* the gas-phase dissociative ionization e⁻ + Ta(SiH3)F4 → Ta(SiH3)F3⁺ + F + 2 e⁻: CCSD(T)//ωB97X-D3(BJ) (remark: not checked against measurements) thermochemical threshold E_th(0 K) 13.25 eV
* the gas-phase dissociative ionization e⁻ + Pt(CO)3(NMe3) → Pt(CO)2(NMe3)⁺ + CO + 2 e⁻: B2GP-PLYP-D3(BJ)//ωB97X-D3(BJ) (remark: not checked against measurements) thermochemical threshold E_th(0 K) 8.07 eV
* gas-phase dissociative electron attachment e⁻ + CuCp(NH3) → Cu(NH3) + Cp⁻: CCSD(T)//ωB97X-D3(BJ) (remark: not checked against measurements) thermochemical threshold E_th(0 K) 1.84 eV
* gas-phase ion-pair formation e⁻ + Se(NH2)(NHtBu) → Se(NHtBu)⁺ + NH2⁻ + e⁻: PBE0-D3(BJ)//ωB97X-D3(BJ) (remark: not checked against measurements) thermochemical threshold E_th(0 K) 9.40 eV